Y on Al's site next to Y on Al's site in wurtzite AlN (space group P63mc) (charge -1, spin 1/2, about Cs symmetry, nucleus: Al with 4 N at 1.86 to 1.94 Å, 3.08 Å from the atom with the most spin) was studied in DD-PBE0 on HSE06 geometries (remark: the isotropic part lacks core polarization), where its isotropic ²⁷Al hyperfine coupling a equals 30.6 MHz and its axial ²⁷Al hyperfine coupling b (A∥ = a + 2b) equals 8.86 MHz.
Within HSE06 hybrid DFT, a Mo dopant on an Al site in alpha-Al$_2$O$_3$ (charge 0, spin 3/2, about C3 symmetry, nucleus: Al with 6 O at 1.84 to 1.98 Å, 3.53 Å from the atom with the most spin, mean of 3 alike) (remark: the isotropic part lacks core polarization) is found to have an isotropic ²⁷Al hyperfine coupling a of 4.23 MHz and an axial ²⁷Al hyperfine coupling b (A∥ = a + 2b) of 0.61 MHz.